Calculations on an N atom (bonded to 2 C and Hf, and to Si of the surface) of intact adsorbed HfCp(NMe2)3 on F-terminated amorphous SiO2 (4.1 F nm⁻²) (coverage 0.69 per nm²) with r2SCAN on r2SCAN+rVV10 geometries (remark: one small patch, and a learned potential made the glass; the surface is metastable, as it has a lower form) yield a Bader charge of N (ground state) of -1.43 e, a Bader charge of N (with the core hole, counting its charge) of -1.28 e and an adsorbate's gain of Bader electrons with the core hole (which overstates the charge transfer) of 0.14. With r2SCAN on r2SCAN+rVV10 geometries, we obtain for an N atom (bonded to 2 C and Ga; accepting an H bond from O; one of 3 alike) of intact adsorbed Ga(NMe2)3 on hydroxylated α-Al2O3 (0001) facet with bridge-bonded OH at a surface concentration of 15.3/nm² (coverage 0.73 per nm²) a Bader charge of N (ground state) of -1.27 e, a Bader charge of N (with the core hole, counting its charge) of -1.19 e, an adsorbate's gain of Bader electrons with the core hole (which overstates the charge transfer) of 0.15 and a range of the initial-state N 1s shifts over the like atoms (highest less lowest) of 0.37 eV. Calculations on Ca on Al's site next to a vacancy of N in wurtzite AlN [P63mc] (charge +2) with r2SCAN meta-GGA yield a Bader charge of N (mean over 3 atoms 2.7 Å from the defect's centre) of -2.30 e, a Bader charge of Al (mean over 2 atoms 2.8 Å from the defect's centre) of 2.31 e, a Bader charge of N (one atom 2.9 Å from the defect's centre) of -2.40 e, a Bader charge of Al (one atom 2.9 Å from the defect's centre) of 2.36 e, a Bader charge of N (mean over 4 atoms 3.2 Å from the defect's centre) of -2.40 e and a Bader charge of Al (mean over 2 atoms 3.3 Å from the defect's centre) of 2.40 e.